Compound; Symmetry; Functional; ε′(633 nm); Optical dielectric constant (imaginary part, 633 nm)
orthorhombic Zr2NbC3; Pnma; r2SCAN; 9.0; 8.6
orthorhombic Sc3RhCu; Cmcm; r2SCAN; -3.5; 9.0
cubic ScNiAuZn; F-43m; r2SCAN; -6.0; 11
monoclinic Y5PdS4; C2/m; r2SCAN; -5.1; 8.6
CaAu4Al2; I4/mmm; r2SCAN; -14; 20
Hf2Zr3Al; Pmc21; r2SCAN; -0.63; 26
trigonal CaRuIrP2; P3221; r2SCAN; 9.9; 18
double perovskite Sr2MgReO6; -; r2SCAN; 4.1; 0.04
tetragonal Hf2RhAu; P4/mmm; r2SCAN; -8.3; 8.1
monoclinic ZnInGa; C2/m; r2SCAN; -40; 32
orthorhombic Y4SnGeC; Cmcm; r2SCAN; 8.1; 18
orthorhombic SmPtGe2; Immm; r2SCAN; 5.2; 19
hexagonal SrLa2Ga6; P6/mmm; r2SCAN; 2.3; 12
orthorhombic KZr2Se6; Immm; r2SCAN+rVV10; 4.8; 3.9
orthorhombic scandium digermanide (ScGe2); Cmcm; r2SCAN; -4.2; 18
orthorhombic Ca3PdGe3; Cmcm; r2SCAN; 2.4; 15
hexagonal CaGa2Sb2; P63/mmc; r2SCAN+rVV10; 23; 7.3
tetragonal YScP; I4/mmm; r2SCAN; 3.9; 10
orthorhombic Ti2Zn5Sn; Pbam; r2SCAN; 5.6; 20
rhombohedral BaCa2Mg2Sn2; R-3m; r2SCAN; 14; 20
trigonal Ta10Ge6C; P-31m; r2SCAN; 2.0; 25
orthorhombic Th2NiB10; Pbam; r2SCAN; -1.7; 11
tetragonal ScCo2P2; P4/nmm; r2SCAN; 6.8; 16
monoclinic ordered Sn0.5Ge0.5Se; P21/m; r2SCAN+rVV10; 17; 42